DFT results

Task: estimate the ωB97M-V/C-PCM//B3LYP-D4 result for the aqueous cleavage of the Si-O bond of Si(CH3)3-OSiH3 (a cluster model of a low-k organosilicate) by acetic acid (3 added explicit waters, c(etchant) = 1 mol/L, along the associative path) (remark: this method missed its lab check; the change with temperature is unreliable).
Answer: decadic logarithm of the Eyring–Polanyi rate per bond in s⁻¹ at 80 °C with etchant at 1 mol dm⁻³ -8.5

Q: What does r2SCAN-D4/SMD//B3LYP-D4 give for the aqueous cleavage of the Si-O bond of SiF3-OSiF3 (a cluster model of SiO2) by HF2⁻ (3 further explicit waters, etchant at 1 mol/L, associative path) (remark: this method missed its lab check; the change with temperature is unreliable; rough, as its top isn't a saddle; a lower path may exist)?
A: The decadic logarithm of the Eyring–Polanyi rate per bond in s⁻¹ at 80 °C with etchant at 1 mol dm⁻³ is 3.7.

Q: What does PBE0-D3(BJ)/SMD//B3LYP-D4 give for the aqueous cleavage of the Si-N bond of Si(OH)2-NH in the ring Si(OH)2NH(SiH2NH) (a cluster model of silicon nitride) by HF2⁻ (3 further explicit waters, etchant at 1 mol/L, associative path) (remark: this method missed its lab check; the change with temperature is unreliable; ωB97M-V's Si-N barriers are far below those from measured etch rates)?
A: The decadic logarithm of the Eyring–Polanyi rate per bond in s⁻¹ at 80 °C with etchant at 1 mol dm⁻³ is 4.8.

Task: estimate the r2SCAN-D4/SMD//B3LYP-D4 result for the aqueous cleavage of the Sn-O bond of Sn(OH)3-OZn(OH)(H2O)2 (a cluster model of an oxide of In, Ga, Zn or Sn, such as IGZO or ITO) by HF with H3O⁺ (via initial addition of the incoming ligand to the metal, 1 M etchant as a preformed complex, 3 added explicit waters) (remark: this method missed its lab check; the change with temperature is unreliable; the metal has fewer neighbors than in many solids, so may react far more easily than its film; the metal may hold too few waters; ωB97M-V's barriers on metals are below measured ones; forms with a further bridge, which can be much lower, were left out).
Answer: per-bond log10 TST rate (rate in s⁻¹) for 1 M preassociated etchant at T = 80 °C 8.0

Task: estimate the ωB97M-V/C-PCM//B3LYP-D4 result for the aqueous cleavage of the Si-O bond of Si(CH3)3-OSi(OH)3 (a cluster model of a silylated oxide or low-k film) by HF with H3O⁺ (microsolvated by 3 additional H2O, c(preassociated etchant) = 1 mol/L, direct path without an adduct) (remark: this method missed its lab check; the change with temperature is unreliable).
Answer: per-bond log10 TST rate (rate in s⁻¹) for 1 M preassociated etchant at T = 80 °C -3.0

Task: estimate the PBE0-D3(BJ)/SMD//B3LYP-D4 result for SiF3-OSi(OH)3 + NH4⁺/F⁻ (aqueous Si–O cleavage, SiO2 cluster model) (associative reaction path, 1 M etchant as a preformed complex, 3 added explicit waters) (remark: this method missed its lab check; the change with temperature is unreliable).
Answer: per-bond log10 TST rate (rate in s⁻¹) for 1 M preassociated etchant at T = 80 °C 6.3

Task: estimate the PBE0-D3(BJ)/SMD//B3LYP-D4 result for the aqueous cleavage of the Si-Si bond of SiH(SiH3)2-SiH3 (a cluster model of silicon) by water (helped by F⁻) (3 further explicit waters, etchant at 1 mol/L, associative path) (remark: this method missed its lab check; the change with temperature is unreliable).
Answer: decadic logarithm of the Eyring–Polanyi rate per bond in s⁻¹ at 80 °C with etchant at 1 mol dm⁻³ -6.6

Q: What does PBE0-D3(BJ)/SMD//B3LYP-D4 give for the aqueous cleavage of the Si-F bond of Si(OSiH3)(OH)2-F (a cluster model of fluorinated SiO2) by acid hydrolysis with H3O⁺ (3 added explicit waters, c(etchant) = 1 mol/L, along the associative path) (remark: this method missed its lab check; the change with temperature is unreliable; probably too high, as the hydronium must stay beside the bond)?
A: The decadic logarithm of the Eyring–Polanyi rate per bond in s⁻¹ at 80 °C with etchant at 1 mol dm⁻³ is -3.8 and the decadic logarithm of the Eyring–Polanyi rate per bond in s⁻¹ at 160 °C with etchant at 1 mol dm⁻³ is -2.7.

Task: estimate the PBE0-D3(BJ)/SMD//B3LYP-D4 result for the aqueous-phase hydrolysis of the Ga-P linkage by H3O⁺ in the Ga(OH)2(H2O)-PH2 cluster representing GaP (microsolvated by 2 additional H2O, c(etchant) = 1 mol/L, bond hydrolysis) (remark: this method missed its lab check; the change with temperature is unreliable; the metal has fewer neighbors than in many solids, so may react far more easily than its film; the metal may hold too few waters; ωB97M-V's barriers on metals are below measured ones).
Answer: decadic logarithm of the Eyring–Polanyi rate per bond in s⁻¹ at 80 °C with etchant at 1 mol dm⁻³ 4.0 and decadic logarithm of the Eyring–Polanyi rate per bond in s⁻¹ at 160 °C with etchant at 1 mol dm⁻³ 5.6

Task: estimate the LC-ωPBE-D3(BJ)/SMD//B3LYP-D4 result for H3O⁺-assisted Si–N scission of Si(OSiH3)2(OH)-NHSiH3 (SiON cluster model) by HF in water (associative reaction path, 1 M etchant as a preformed complex, 3 added explicit waters) (remark: this method missed its lab check; the change with temperature is unreliable; ωB97M-V's Si-N barriers are far below those from measured etch rates).
Answer: per-bond log10 TST rate (rate in s⁻¹) for 1 M preassociated etchant at T = 80 °C 6.5

Q: What does PBE0-D3(BJ)/SMD//B3LYP-D4 give for the aqueous cleavage of the P-O bond of PO(OH)2-OPO(OH)2 (a cluster model of phosphosilicate glass) by water (helped by H3PO4) (3 extra explicit H2O, [etchant] = 1 M, direct route, no adduct) (remark: this method missed its lab check; the change with temperature is unreliable)?
A: The decadic logarithm of the Eyring–Polanyi rate per bond in s⁻¹ at 80 °C with etchant at 1 mol dm⁻³ is -5.4 and the decadic logarithm of the Eyring–Polanyi rate per bond in s⁻¹ at 160 °C with etchant at 1 mol dm⁻³ is -1.9.

Q: What does ωB97M-V/C-PCM//B3LYP-D4 give for the aqueous cleavage of the Si-O bond of Si-OH at a corner of the cage Si4O6, whose other corners bear H (a cluster model of SiO2) by HF with H3O⁺ (associative reaction path, 1 M etchant as a preformed complex, 3 added explicit waters) (remark: this method missed its lab check; the change with temperature is unreliable)?
A: The per-bond log10 TST rate (rate in s⁻¹) for 1 M preassociated etchant at T = 80 °C is 1.3.

Task: estimate the LC-ωPBE-D3(BJ)/SMD//B3LYP-D4 result for the aqueous cleavage of the Si-Ge bond of Si(OSiH3)3-GeH3 (a cluster model of SiGe under its native oxide) by water (3 additional explicit water molecules, pure water, associative mechanism) (remark: this method missed its lab check; the change with temperature is unreliable; ωB97M-V's barriers for Ge and SiGe are far above those from measured etch rates).
Answer: log10 k (Eyring, per bond, k in s⁻¹, 80 °C, pure water) -4.2 and log10 k (Eyring, per bond, k in s⁻¹, 160 °C, pure water) -2.6

Q: What does PBE0-D3(BJ)/SMD//B3LYP-D4 give for the aqueous cleavage of the Ge-Si bond of Ge(OH)3-SiH3 (a cluster model of SiGe) by HF (3 further explicit waters, etchant at 1 mol/L, associative path) (remark: this method missed its lab check; the change with temperature is unreliable; ωB97M-V's barriers for Ge and SiGe are far above those from measured etch rates)?
A: The decadic logarithm of the Eyring–Polanyi rate per bond in s⁻¹ at 80 °C with etchant at 1 mol dm⁻³ is -12.7.

Q: What does r2SCAN-D4/SMD//B3LYP-D4 give for the aqueous cleavage of the Si-O bond of Si(OH)2(O⁻)-OSiH3 (a cluster model of SiO2 in an alkali) by HF with H3O⁺ (3 further explicit waters, etchant at 1 mol/L, its parts already together, associative path) (remark: this method missed its lab check; the change with temperature is unreliable)?
A: The per-bond log10 TST rate (rate in s⁻¹) for 1 M preassociated etchant at T = 80 °C is 7.4.

Task: estimate the r2SCAN-D4/SMD//B3LYP-D4 result for the aqueous cleavage of the Si-O bond of Si(CH3)3-OSiH3 (a cluster model of a low-k organosilicate) by NH3 (3 further explicit waters, etchant at 1 mol/L, associative path) (remark: this method missed its lab check; the change with temperature is unreliable).
Answer: decadic logarithm of the Eyring–Polanyi rate per bond in s⁻¹ at 80 °C with etchant at 1 mol dm⁻³ -4.5

Task: estimate the ωB97M-V/C-PCM//B3LYP-D4 result for the aqueous cleavage of the Si-N bond of Si(OH)3-N(SiH3)2 (a cluster model of silicon nitride) by water (helped by NH4⁺) (3 added explicit waters, c(etchant) = 1 mol/L, along the associative path) (remark: this method missed its lab check; the change with temperature is unreliable; ωB97M-V's Si-N barriers are far below those from measured etch rates).
Answer: decadic logarithm of the Eyring–Polanyi rate per bond in s⁻¹ at 80 °C with etchant at 1 mol dm⁻³ -4.3

Q: What does ωB97M-V/C-PCM//B3LYP-D4 give for the aqueous cleavage of the Ge-H bond of GeH(GeH3)F-H (a cluster model of germanium) by F⁻ (3 further explicit waters, etchant at 1 mol/L, associative path) (remark: this method missed its lab check; the change with temperature is unreliable; a lower path may exist; ωB97M-V's barriers for Ge and SiGe are far above those from measured etch rates)?
A: The decadic logarithm of the Eyring–Polanyi rate per bond in s⁻¹ at 80 °C with etchant at 1 mol dm⁻³ is -12.6.

Task: estimate the LC-ωPBE-D3(BJ)/SMD//B3LYP-D4 result for the rupture of the Si–O bond of the HSQ model compound SiH2(OSiH3)–OSiH3 by the OH⁻ anion in aqueous media (3 added explicit waters, c(etchant) = 1 mol/L, along the associative path) (remark: this method missed its lab check; the change with temperature is unreliable).
Answer: decadic logarithm of the Eyring–Polanyi rate per bond in s⁻¹ at 80 °C with etchant at 1 mol dm⁻³ 4.8

Task: estimate the PBE0-D3(BJ)/SMD//B3LYP-D4 result for H2SO5 oxidation of the Si–H bond of the Si model cluster Si(SiH3)3–H in water (3 additional explicit water molecules, 1 M preassociated etchant, single-step oxidation) (remark: this method missed its lab check; the change with temperature is unreliable; B3LYP-D4 and ωB97M-V disagree, so the saddle may be misplaced).
Answer: per-bond log10 TST rate (rate in s⁻¹) for 1 M preassociated etchant at T = 80 °C -4.5 and per-bond log10 TST rate (rate in s⁻¹) for 1 M preassociated etchant at T = 130 °C -3.4

Q: What does PBE0-D3(BJ)/SMD//B3LYP-D4 give for Si(OSiH3)(OH)2–CH3 + F⁻(aq) (Si–C cleavage, low-k OSG cluster model) (3 added explicit waters, c(etchant) = 1 mol/L, along the associative path) (remark: this method missed its lab check; the change with temperature is unreliable)?
A: The decadic logarithm of the Eyring–Polanyi rate per bond in s⁻¹ at 80 °C with etchant at 1 mol dm⁻³ is -12.9.

Task: estimate the ωB97M-V/C-PCM//B3LYP-D4 result for the HF-aided reaction of Si(OH)3-N(SiH3)2 (SiN cluster model) with liquid water to break the Si-N bond (3 added explicit waters, c(etchant) = 1 mol/L, along the associative path) (remark: this method missed its lab check; the change with temperature is unreliable; ωB97M-V's Si-N barriers are far below those from measured etch rates).
Answer: decadic logarithm of the Eyring–Polanyi rate per bond in s⁻¹ at 80 °C with etchant at 1 mol dm⁻³ -0.8

Q: What does LC-ωPBE-D3(BJ)/SMD//B3LYP-D4 give for the aqueous oxidation of the Ge-H bond of GeH3-H by HO2⁻ (3 further explicit waters, etchant at 1 mol/L, one-step oxidation) (remark: this method missed its lab check; the change with temperature is unreliable; ωB97M-V's barriers for Ge and SiGe are far above those from measured etch rates)?
A: The decadic logarithm of the Eyring–Polanyi rate per bond in s⁻¹ at 80 °C with etchant at 1 mol dm⁻³ is -12.3.

Q: What does ωB97M-V/C-PCM//B3LYP-D4 give for HCl-mediated Ge–O bond scission in the GeO2 model cluster Ge(OH)F2-OGe(OH)3 in water (associative reaction path, 1 M etchant as a preformed complex, 3 added explicit waters) (remark: this method missed its lab check; the change with temperature is unreliable)?
A: The per-bond log10 TST rate (rate in s⁻¹) for 1 M preassociated etchant at T = 80 °C is 8.0.